{"formula": "Ga7P4As3", "sg": "R3m", "case": "at the lattice parameters of Al7P4As3", "xc": "HSE06", "calculated electronic band gap [eV]": 1.9}
{"formula": "SrSn5Te6", "sg": "C2/m", "xc": "HSE06", "E_form [eV/atom]": -0.5}
{"formula": "BeZnSe2", "sg": "R3m", "xc": "HSE06+BSE", "refractive index at 589 nm including excitonic effects": 2.738}
{"formula": "cubic barium difluoride", "sg": "Fm-3m", "measured": "smallest direct gap 11.0 eV (fluorite, single crystal, Γ15-Γ1 interband transition, above exciton peak, reflection spectra)", "xc": "evGW@r2SCAN", "remark": "doubtful: differences from other cells or methods may come from unequal k-meshes, smearings or other settings", "calculated direct gap E_g,dir [eV]": 11.05}
{"formula": "Ga3Al2P2Sb3", "sg": "R3m", "xc": "PET-MAD-S 1.6 (machine-learned potential)", "average volume per atom [Å³/atom]": 25}
{"formula": "BSiPN4", "sg": "R3", "case": "+4.5% biaxial (10-10) strain at constant perpendicular cell length", "xc": "r2SCAN+D4", "frequency of the lowest Γ-point optical mode (negative values denote imaginary frequencies) [cm⁻¹]": 258.2, "mean high-frequency relative permittivity": 3.654, "n_∞ (orientational average)": 1.911}
{"formula": "lanthanum orthoantimonate", "sg": "I4_1/a", "xc": "rMS-RPBEl", "average electron effective mass [mₑ]": 0.48}
{"formula": "Ra2SrCaBr8", "sg": "C2/m", "xc": "HISS", "calculated direct gap E_g,dir [eV]": 5.865}
{"formula": "SrNi2Al3", "sg": "P6/mmm", "xc": "AM05", "E_form [eV/atom]": -0.4}
{"formula": "MgY2Te4", "sg": "R-3m", "xc": "r2SCAN+D3(BJ)", "orientationally averaged effective hole mass (harmonic average) [mₑ]": 0.626}
{"formula": "LaRh2GeP", "sg": "I4mm", "xc": "HSE06", "average DOS within approximately ±0.2 eV of the Fermi level [states/eV per atom]": 0.390}
{"formula": "Cu2Ga2SeS3", "sg": "C2", "measured": "CuGaS1.5Se0.5 (alloy, I-42d): optical gap 2.14 eV (temperature not clearly stated, probably 77 K, absorption)", "xc": "B3LYP", "calculated electronic band gap [eV]": 2.2}
{"formula": "Fr2Li2Hg2TeSe3", "sg": "C2", "xc": "r²SCAN", "remark": "doubtful", "static relative permittivity": 14}
{"formula": "Ni2InAuSn2", "sg": "P-4m2", "xc": "r²SCAN", "frequency of the lowest Γ-point optical mode (negative values denote imaginary frequencies) [cm⁻¹]": 72.72}
{"formula": "K2TaNbO6", "sg": "Imm2", "case": "+2% biaxial strain in the (010) plane", "measured": "KTa0.50Nb0.50O3 (alloy): static permittivity 290 (at 12.5 GHz, 350 nm film on R-plane sapphire, resonant cavity)", "xc": "PBEsol", "static relative permittivity": 38}
{"formula": "Zr2GaN", "sg": "R-3m", "xc": "HSE06", "E_form [eV/atom]": -1.2}
{"formula": "Ti2TaAl3", "sg": "Cmmm", "xc": "HISS", "average volume per atom [Å³/atom]": 16}
{"formula": "Sn2TiO4", "sg": "P-3m1", "xc": "PBEsol", "orientationally averaged effective hole mass (harmonic average) [mₑ]": 1.590, "polycrystalline shear modulus in the Voigt-Reuss-Hill approximation [GPa]": 25.91, "Hill Young's modulus E_H [GPa]": 70.02, "C11 [GPa]": 88.17, "C12 [GPa]": 54.22}
{"formula": "BaHfAs2O8", "sg": "C2/m", "case": "at the lattice parameters of BaHfP2O8", "xc": "HSE06", "calculated electronic band gap [eV]": 6.2}
{"formula": "Hg4SeTe3", "sg": "R3m", "xc": "PET-OMAD-S (machine-learned potential)", "frequency of the lowest Γ-point optical mode (negative values denote imaginary frequencies) [cm⁻¹]": 13.40}
{"formula": "Sn2PbSi5", "sg": "Cm", "xc": "r²SCAN", "remark": "without LO-TO splitting", "highest phonon wavenumber at q = 0 (without LO–TO splitting) [cm⁻¹]": 483}
{"formula": "AlZn3", "sg": "R-3m", "xc": "HSE06", "remark": "doubtful: it relaxed to a cell whose proportions differ from the given one's by over 8%", "average DOS within approximately ±0.2 eV of the Fermi level [states/eV per atom]": 0.244, "average electron speed at the Fermi level [10⁵ m/s]": 15.34}
{"formula": "Ba2ZnF6", "sg": "P-3m1", "case": "ε_[0001] = -1.5%, uniaxial", "xc": "PBEsol", "energy difference ΔE with respect to the unstrained lattice [meV/atom]": 0.842, "applied uniaxial stress (σ > 0 for tension) [GPa]": -1.272}
{"formula": "TaMn", "sg": "Pm-3m", "xc": "PBEsol", "incompressibility [GPa]": 261}
{"formula": "Ga5AlSb6", "sg": "P3m1", "xc": "HSE06", "calculated electronic band gap [eV]": 0.8}
{"formula": "In2B2P3As", "sg": "P-4m2", "xc": "r²SCAN", "frequency of the lowest Γ-point optical mode (negative values denote imaginary frequencies) [cm⁻¹]": 35.10}
{"formula": "In3GaSe3S", "sg": "Cm", "case": "ε_[001] = +0.5%, uniaxial", "xc": "SevenNet-0+D3(BJ) (machine-learned potential)", "average volume per atom [Å³/atom]": 28}
{"formula": "hafnium zirconate", "sg": "I-4m2", "case": "7.5 GPa", "xc": "HSE06", "calculated electronic band gap [eV]": 5.5}
{"formula": "copper germanium selenide", "sg": "P31m", "measured": "Cu2GeSe3 (Imm2): transverse speed of sound 2.41 km/s (298 K, ultrasonic); Cu2GeSe3 (high-temperature cubic, F-43m): longitudinal speed of sound 4.02 km/s (polycrystal, ultrasonic); Cu2GeSe3 (tetragonal): Debye temperature 168 K (300 K)", "xc": "PET-OMat-S (machine-learned potential)", "C44 [GPa]": 14.77, "ν_H": 0.387, "speed of sound (longitudinal, polycrystalline) [km/s]": 3.801, "transverse acoustic velocity v_T in polycrystalline form [km/s]": 1.633, "Debye temperature derived from elastic moduli [K]": 194.4}
{"formula": "SnGe2", "sg": "Imm2", "xc": "GFN1-xTB (tight binding)", "frequency of the lowest Γ-point optical mode (negative values denote imaginary frequencies) [cm⁻¹]": 40.53}
{"formula": "LaHI2", "sg": "R3m", "xc": "PBEsol+D3", "E_form [eV/atom]": -1.6}
{"formula": "NbMoSeTe3", "sg": "P3m1", "case": "+3% biaxial (0001) strain at constant perpendicular cell length", "xc": "LDA", "net spin moment [μB per atom]": 0.0}